DFT results

HISS gives cubic KLiO (F-43m) a conduction-band effective mass of 0.50 m_e.
DFT-r2SCAN predicts that AgGaSe2O8 (C2/m) has a conduction-band effective mass of 0.42 m_e.